| compound | space group | case | method | isotropic hyperfine parameter a for ¹⁷O [MHz] | electron–nuclear dipolar coupling constant T for ¹⁷O (A∥ = A_iso + 2T) [MHz] | nuclear quadrupole coupling constant of ¹⁷O [MHz] | ∫(ρ↑ − ρ↓) dV over the atom's Voronoi cell [electrons] |
|---|---|---|---|---|---|---|---|
| monoclinic HfO2 | P21/c | Nb on Hf's site next to interstitial H, charge +1, spin 1/2, about C1 symmetry, nucleus: O with 1 H at 1.91 Å, 1 Nb at 2.05 Å and 2 Hf at 2.08 to 2.14 Å, 2.05 Å from the atom with the most spin | PBEsol on HSE06 geometries | 3.56 | -3.84 | -1.45 | 0.036 |